Al2O3 on the As-terminated In0.5Ga0.5As(001) surface, As atom (bonded to 3 As at 2.47 to 2.49 Å; 0.1 Å from the defect's centre; 8.4 Å into the In0.5Ga0.5As from the interface) at a Ga vacancy (charge +1; 8.4 Å into the In0.5Ga0.5As from the interface) in a stack by r2SCAN ΔSCF on HSE06 geometries (remark: atoms' shifts narrowly missed their lab check; one small model of the interface; the alloy is an ordered stand-in; atoms move off their sites) -> ΔEB(As 3d) relative to the same atom in the defect-free system 1.38 eV
zinc-blende GaAs (space group F-43m), Ga on As's site next to Mg on Ga's site, charge +3, atom: As with 4 Ga at 2.49 to 2.53 Å and 1 Mg at 2.74 Å, 2.7 Å from the defect by PBEsol ΔSCF on r2SCAN geometries (remark: such values missed their lab check; one k-point can split like atoms by about 0.3 eV) -> As 3d binding energy shift with respect to the pristine bulk 0.73 eV
CuAu-I ordered As2GaIn, Te_As-V_In pair, In and Ga in alternate (001) planes (the real alloy is mostly random), charge -2, atom: As with 2 Ga at 2.45 to 2.46 Å and 1 In at 2.61 Å, 2.2 Å from the defect by PBEsol ΔSCF on r2SCAN geometries (remark: such values missed their lab check; one k-point can split like atoms by about 0.3 eV) -> As 3d binding energy shift with respect to the pristine bulk -0.83 eV
zinc-blende aluminum arsenide, C_As-V_As pair, charge +2, atom: As with 4 Al at 2.39 to 2.50 Å, 4.1 Å from the defect by HSE06 ΔSCF on r2SCAN geometries (remark: such values missed their lab check; one k-point can split like atoms by about 0.3 eV) -> As 3d binding energy shift with respect to the pristine bulk 0.78 eV